compound  space group  method  V_zz at the P nucleus [×10²¹ V/m²]  asymmetry parameter η of the P EFG tensor  V_zz at the S nucleus [×10²¹ V/m²]  asymmetry parameter η of the S EFG tensor  S quadrupolar coupling constant C_Q (absolute value) [MHz]  highest nuclear quadrupole resonance frequency of sulfur [MHz]
Sc3PS2  Immm  DFT (r2SCAN)  0.79  0.31  -0.66  0.04  1.11  0.556